Ba4P2O (Cmce, #64) by r2SCAN+rVV10 → crystallographic density Dx 4.74 g cm⁻³, formation energy with respect to competing phases -14 meV per atom, atomization energy per atom 4.41 eV per atom
Mn7Si3O14 (P2_1, #4) by r2SCAN+U → magnetic moment 0.00 μB/atom
Ge2Se3 (P-31m) by optB86b-vdW → volume per atom 27.6 Å³/atom
Zn3TeS2 (Cmc2_1, #36) by HSE → calculated Eg (direct) 2.85 eV, crystallographic density Dx 4.74 g cm⁻³, formation energy with respect to competing phases 35 meV per atom
LiSn3Te4 (lithium tin telluride) (I4/mmm, #139) by r2SCAN+rVV10 → formation enthalpy -0.42 eV per atom
MgCu2 intermetallic (P6_3/mmc, #194) by r²SCAN → formation enthalpy -0.12 eV per atom [experiment: MgCu2 (Fd-3m): formation enthalpy -33.55 kJ/mol (298 K)]
HfZr3CN3 (Pm-3m, #221) by r²SCAN → formation enthalpy -1.72 eV per atom
CdZnTeSe (R3m, #160) by r2SCAN+rVV10 → shear modulus 19 GPa, modulus of elasticity in tension 51 GPa
Bi2SiO5 (Cmc2_1, #36) by r2SCAN, of the electrons alone, at long wavelengths → refractive index anisotropy (Δn) 0.142, refractive index 2.135
orthorhombic CaHfO3 (Pnma) by r²SCAN → elongation of the equilibrium crystal shape 1.04, Wulff shape flatness 1.01, area fraction of the dominant facet family in the Wulff shape 41 %, Wulff-shape surface energy Σγ_hkl A_hkl/ΣA_hkl 1.45 J/m^2, energy of formation for a particle 5 nanometres in size -3.507 eV per atom, Wulff shape sphericity Ψ 0.937
ZrTi2S (zirconium titanium sulfide) (Cmcm, #63), (130) slab by r²SCAN → vacuum work function 3.79 eV
Bi3InO6 (bismuth indium oxide) (Cmc2_1, #36) by HSE06 with spin-orbit coupling where it matters, at 300 K → electron density-of-states effective mass (HSE06) 0.67 m₀
AuAsSe (Pnma, #62) by r²SCAN → formation enthalpy 0.02 eV per atom
Cu9SbAs2S12 (116) surface (I-42m, #121) by r²SCAN → E_surf 0.35 J/m^2
Ca3GeSi2O9 (P-1, #2) by HSE → magnetic moment 0.00 μB/atom
RbSn3As3 (rubidium tin arsenide) (Pnma, #62) by an optimally tuned hybrid (PBE-based, with a spin-orbit correction) → calculated energy difference ΔEg between the smallest direct and fundamental band gaps using the optimally tuned (OT) hybrid 0.18 eV
Sc3InS6 (scandium indium sulfide) (C2/c, #15) by r²SCAN → formation enthalpy -1.81 eV per atom
Co2SnAs (cobalt tin arsenide) (P2_1/c, #14) by r2SCAN+rVV10 → bulk modulus 140 GPa
Mn2VAl (Fm-3m) by r²SCAN → volume per atom 13.9 Å³/atom
Sc2Co intermetallic (I4/mcm, #140) by r2SCAN+rVV10 → crystallographic density Dx 4.45 g cm⁻³, formation energy with respect to competing phases 68 meV per atom, atomization energy per atom 4.60 eV per atom, density of states at the Fermi level 0.97 per eV per atom
MnFe intermetallic (Pmma, #51), (100) slab by r²SCAN → vacuum work function 4.43 eV
Cd2TiO4 (cadmium titanium oxide) (Pbam, #55) by the RPA on formation and cohesion (on r2SCAN's orbitals) → RPA atomization energy per atom 4.43 eV per atom
Zn4BeS5 (zinc beryllium sulfide) (I-4, #82) by HSE → calculated E_gap 3.87 eV
CsNaTe (cesium sodium telluride) (P4/nmm, #129), (001) slab by r²SCAN → IP 3.01 eV
LuCoGa intermetallic (Pnma, #62), (101) slab by r²SCAN (remark: on (101), with the saddle 0.36 eV below the gas) → Ea(NH3(g) dissociative adsorption, r2SCAN) 0.00 eV
AlGePo (R-3m) by r²SCAN → magnetic moment 0.00 μB/atom
ScNi2Ge (scandium nickel germanide) (P6_3/mmc, #194) by r²SCAN → bulk modulus 144 GPa
Hg7Cd8OsTe8S8 (P1, #1) by HSE → calculated E_gap 0.53 eV
cotunnite-type BaH2 by HSE → calculated E_gap 3.83 eV
baddeleyite-type TaON, Co(i) by the study of a defect (r2SCAN, against HSE06's band edges) → ΔHf of the defect at EF = E_VBM + Eg/2 in its most favorable growth limit 1.95 eV, interstitial formation energy at mid-gap (elemental reference) 1.95 eV
Y3Hf(PO4)4 (P1, #1) by r²SCAN → calculated E_gap 1.29 eV
Ni7GaSi16 (nickel gallium silicide) (Fm-3m, #225) by r²SCAN → shear modulus 41 GPa, modulus of elasticity in tension 113 GPa